Computed values

| crystal | symmetry | functional | remark | result |
|---|---|---|---|---|
| SnWF5 | C2/c | r2SCAN+U | - | gap slope with pressure -3.2 meV/GPa; calculated gap slope with log volume 0.07 eV; calculated least direct gap slope with log volume 0.08 eV; log moment slope with log volume 0.01; hydrostatic bulk modulus 23.4 GPa |
| potassium erbium molybdenum oxide KErMo₂O₈ | Pbcn | r2SCAN | 4f levels left out | gap slope with pressure -0.3 meV/GPa; calculated gap slope with log volume 0.01 eV; calculated least direct gap slope with log volume 0.01 eV; hydrostatic bulk modulus 32.7 GPa |